Computed values

Q: What does r2SCAN+rVV10 give for the short-circuited Au/o-Hf0.5Zr0.5O2/Au heterostructure (polar Pca2_1 phase, all layers (111)-oriented) (single-domain ordered-alloy slab with 6 cation planes, face-centered cubic gold strained to match it, abrupt contacts, P = 0 for cubic fluorite, planes indexed in the direction of P) (remark: not checked against measurements; the electrode is strained by up to 7.2%; an electrode reconstructed)?
A: The density of states at the Fermi level in cation plane 1 is 0.013 per eV per cation, the density of states at the Fermi level in cation plane 2 is 0.00074 per eV per cation, the density of states at the Fermi level in cation plane 3 is 4.4e-05 per eV per cation, the density of states at the Fermi level in cation plane 4 is 8e-05 per eV per cation, the density of states at the Fermi level in cation plane 5 is 0.0013 per eV per cation and the density of states at the Fermi level in cation plane 6 is 0.025 per eV per cation.